DFT results

| crystal | space group | case | experimental value | theory | theoretical band gap [eV] |
|---|---|---|---|---|---|
| Zr2CSn MAX phase | - | -0.8% uniaxial strain along [11-20] | - | rev-vdW-DF2 | 0.00 |
| rhombohedral AlPd2Ti2P | R3m, no. 160 | - | - | GW (G₀W₀@PBE) | 0.78 |
| CdTeMoO6 | P-421m | - | band gap = 3.59 eV (tetragonal) | HSE06@PBE | 4.52 |
| Sc4AlN5 | I4/mmm | - | - | HSE06+D3(BJ)-ATM | 1.07 |
| InGaO3 | R3c | R3 order with 100% unlike pairs | InGaO3 (β-Ga2O3 type, C2/m): band gap = 3.3 eV (approximate) | HSE06@PBE | 2.96 |
| Ni3Al4 | C2/m | -1% uniaxial strain along [010] | - | LDA | 0.00 |
| Mg2CdZnO4 | P3m1 | - | - | GW (G₀W₀@PBE) | 1.76 |
| monoclinic Si2GeO6 | C2, no. 5 | -2% biaxial strain in the (001) plane | - | HSE06 | 6.56 |